Computed values

YAl3N4 [Cm], P on N's site, an ordered alloy, on the 2a site with 4 Al neighbours at a mean 2.02 Å by HSE06 hybrid DFT (remark: this charge state isn't settled) → d$_{NN}$(P–N) at q = +3 1.66 Å, magnitude of the P displacement from its lattice site for defect charge +3 0.27 Å, d$_{NN}$(P–N) at q = +2 1.74 Å, magnitude of the P displacement from its lattice site for defect charge +2 0.18 Å, d$_{NN}$(P–Al) at q = 0 2.33 Å, magnitude of the P displacement from its lattice site for defect charge 0 0.09 Å